[harmonic transition-state theory on RPBE//rev-vdW-DF2] dissociation of adsorbed SiClF into SiF* and Cl* on Si-terminated t-MoSi2(112) (tetragonal) (remark: the surface itself rearranges): log10(k_rev/s⁻¹) at 300 °C, per site at unit coverages = 6.9
[harmonic transition-state theory on r2SCAN+rVV10//rev-vdW-DF2] reaction MoF5* + BH2* → MoF4* + BH2F* on Mo(110) precovered with 23.2 B per nm², in-plane cell area 1.12 nm² (remark: the same calculation in rev-vdW-DF2 missed its lab check on clean surfaces' barriers; an adsorbed state may be short-lived; a ligand has nearly left the adsorbed molecule; a bond is so stretched that an adsorbate may be little more than its pieces; the barrier may be too low, as DFT didn't follow the whole path; only an estimate, as no saddle converged; further bonds break past the saddle): log10(k_rev/s⁻¹) at 300 °C, per site at unit coverages = -6.0
[harmonic transition-state theory on optB88-vdW//rev-vdW-DF2] the reaction N2H4* + F* → NH2NH* + HF* on Ru(0001) (remark: the same calculation in rev-vdW-DF2 missed its lab check on barriers; a lower minimum than the products' lies just after the saddle): log10(k_rev/s⁻¹) at 300 °C, per site at unit coverages = 9.7